Task: estimate the r²SCAN-D4//ωB97X-D3(BJ) result for the gas-phase reaction RuO4 + cyclo[NHSiH2NHSiH2] → RuO3(cyclo[NSiH2NHSiH2])(OH) (second reactant: a molecular model of a silazane ring of two Si; surface modeled: silicon nitride) (remark: not checked against measurements; a structure keeps a stray imaginary mode; a species has a lower, rearranged form).
Answer: molar reaction enthalpy ΔrH at T = 298 K 85.8 kJ/mol